DFT results

| crystal | case | theory | remark | C_Q (e²qQ/h) of ¹⁷O [MHz] |
|---|---|---|---|---|
| amorphous InGaZnO4 | O atom (bonded to 1 In and 2 Ga at 1.88 to 2.21 Å), non-defective cell, melt-quench realization 1 | LAK on r²SCAN geometries | such values missed their lab check; a learned potential made the glass | 5.29 |